{"formula": "Hf4Zr3C2N5", "sg": "I4mm", "case": "P substituting for N (site 5 of 5), 20% P", "xc": "r²SCAN", "cell parameter a [Å]": 3.290, "length of lattice vector c [Å]": 34.36, "⟨d⟩ from the doped site to its 6 NNs [Å]": 2.612, "change in cell volume per atom [%]": 10.27}
{"formula": "γ-Nb4N3", "sg": "I4/mmm", "case": "Fe substituting for Nb (5-fold site), 1 in 20", "xc": "r²SCAN", "cell parameter a [Å]": 4.384, "length of lattice vector c [Å]": 8.615, "⟨d⟩ from the doped site to its 5 NNs [Å]": 2.283, "change in cell volume per atom [%]": -0.537}
{"formula": "MnFeGe", "sg": "Pmmn", "case": "Co substituting for Fe, 1 in 8", "xc": "r²SCAN", "cell parameter a [Å]": 3.120, "b [Å]": 3.904, "length of lattice vector c [Å]": 6.582, "⟨d⟩ from the doped site to its 10 NNs [Å]": 2.542, "change in cell volume per atom [%]": -0.086}
{"formula": "ordered Cd₀.₆₂₅Zn₀.₃₇₅S₀.₃₇₅Se₀.₆₂₅", "sg": "P3m1", "case": "phosphorus substituting for sulfur (PS) (site 1 of 3), 1 in 9", "xc": "r²SCAN", "cell parameter a [Å]": 4.099, "length of lattice vector c [Å]": 27.63, "⟨d⟩ from the doped site to its 4 NNs [Å]": 2.398, "change in cell volume per atom [%]": -0.211}
{"formula": "As2 Ba1 Hf1", "sg": "P6₃/mmc", "xc": "r²SCAN", "cell parameter a [Å]": 4.064, "length of lattice vector c [Å]": 14.77, "mass per unit volume [g cm⁻³]": 7.323, "average nearest-neighbor distance [Å]": 2.882, "minimum nearest-neighbour distance [Å]": 2.763}
{"formula": "wurtz-stannite Ag₂CdSiS₄", "case": "vanadium substituting for cadmium, 1 in 4", "xc": "HSE", "cell parameter a [Å]": 7.784, "b [Å]": 7.004, "length of lattice vector c [Å]": 6.556, "⟨d⟩ from the doped site to its 4 NNs [Å]": 2.469, "change in cell volume per atom [%]": -0.777}
{"formula": "Al5 As4 In1 Sb2", "sg": "P3m1", "case": "tin substituting for aluminum (SnAl) (site 4 of 5), 1 in 20", "xc": "r²SCAN", "cell parameter a [Å]": 4.184, "length of lattice vector c [Å]": 20.70, "⟨d⟩ from the doped site to its 4 NNs [Å]": 2.747, "change in cell volume per atom [%]": 1.220}
{"formula": "Ge1 N2 O1 Si1", "sg": "Pc", "case": "carbon substituting for nitrogen (CN) (site 1 of 4), 1 in 16", "xc": "HSE", "cell parameter a [Å]": 5.113, "b [Å]": 8.179, "length of lattice vector c [Å]": 5.668, "⟨d⟩ from the doped site to its 3 NNs [Å]": 1.843, "change in cell volume per atom [%]": 0.959}
{"formula": "AgInTe₂ (silver indium telluride)", "sg": "I4̄2d", "case": "cobalt substituting for silver (CoAg), 1 in 8", "xc": "r²SCAN", "cell parameter a [Å]": 6.487, "length of lattice vector c [Å]": 12.81, "⟨d⟩ from the doped site to its 4 NNs [Å]": 2.588, "change in cell volume per atom [%]": -1.197}
{"formula": "ordered ZnS₀.₇₅Te₀.₂₅", "sg": "P4̄m2", "case": "aluminum substituting for zinc (AlZn) (next to 4 S), 1 in 16", "xc": "r²SCAN", "cell parameter a [Å]": 3.984, "length of lattice vector c [Å]": 11.03, "⟨d⟩ from the doped site to its 4 NNs [Å]": 2.305, "change in cell volume per atom [%]": 1.152}
{"formula": "ordered Cd₀.₅Zn₀.₅Te", "sg": "P1", "xc": "r²SCAN", "cell parameter a [Å]": 4.452, "b [Å]": 8.633, "length of lattice vector c [Å]": 13.90}
{"formula": "ordered Ga₀.₅Al₀.₅As₀.₂₅Sb₀.₇₅", "sg": "Pm", "xc": "r²SCAN", "cell parameter a [Å]": 8.596, "b [Å]": 4.272, "length of lattice vector c [Å]": 12.00}